DFT results

Q: What does HSE give for a vacant O site near the interface of orthorhombic-phase Hf0.5Zr0.5O2(100) on amorphous Al2O3 (interface 1 + 3.3 Å into o-Hf0.5Zr0.5O2, 1 hafnium + 2 zirconium neighbours) (remark: one site in one model; this method missed its lab check)?
A: The Fermi energy, from the orthorhombic Hf0.5Zr0.5O2 VBM, at which charge states +2 and +1 are equally stable is 3.83 eV, the (+2/+1) CTL below the CBM of orthorhombic Hf0.5Zr0.5O2 is 1.74 eV, the thermodynamic charge-state transition energy (+2/+1) measured from the valence band top of amorphous Al2O3 is 3.56 eV, the energy from the +2/+1 transition level up to the amorphous Al2O3 CBM is 1.88 eV, the Fermi energy, from the orthorhombic Hf0.5Zr0.5O2 VBM, at which charge states +1 and 0 are equally stable is 4.28 eV and the (+1/0) CTL below the CBM of orthorhombic Hf0.5Zr0.5O2 is 1.28 eV.

Q: What does r²SCAN give for Hf on Si's site near the interface of orthorhombic Hf0.5Zr0.5O2(100) on amorphous SiO2 (1.0 Å into the amorphous SiO2 from interface 2, at a site bonded to 5 O) (remark: one site in one model; a metastable level in HSE06; involves a charge at which the stack's own anions bond to each other; the same calculation in HSE06 missed its lab check)?
A: The Fermi energy, from the orthorhombic Hf0.5Zr0.5O2 VBM, at which charge states +2 and +1 are equally stable is 1.19 eV.